{"formula": "RuTaN", "sg": "P4/nmm", "xc": "GGA-PBE", "bulk modulus [GPa]": 293}
{"formula": "Na4Li2CdBr8", "sg": "I4/mmm", "xc": "SevenNet-l3i5+D3(BJ) (machine-learned potential)", "bulk modulus [GPa]": 22}
{"formula": "Ti4HgPbC2", "sg": "P-6m2", "xc": "GGA-PBEsol", "bulk modulus [GPa]": 140}
{"formula": "Ca4PAsI2", "sg": "C2/m", "xc": "PET-MAD-S 1.6 (machine-learned potential)", "bulk modulus [GPa]": 34}